DFT results

[Ti(HPO₄)₂(OH)₂(H₂O)]2− in water, distorted octahedral, singlet, ligand bound by 3 phosphoryl O, protonated at phosphoryl O ×2; ligand, in any protonation state: phosphate; ωB97M-V/SMD//B3LYP-D4 with no outer waters; intrinsic atomic orbital charge on Ti: 1.46 e; mean intrinsic atomic orbital charge per HPO4 ligand: -1.41 e; intrinsic atomic orbital charge on the water ligand: 0.06 e; mean intrinsic atomic orbital charge per hydroxide ligand: -0.36 e; intrinsic atomic orbital charge on the most positive H: 0.418 e